First-principles data

hybrid DFT (HSE06) predicts that interstitial H near the amorphous-SiO2-on-amorphous-InGaZnO4 interface (model 2) (within amorphous SiO2, 0.4 Å off interface 2, attached to 1 O in charge state q = +1, to 1 Zn in charge state q = -1) (remark: one site in one model; shallow levels aren't counted; its depth differs with its charge) has a stable charge state q for any EF in the a-InGaZnO4 gap of 1 e.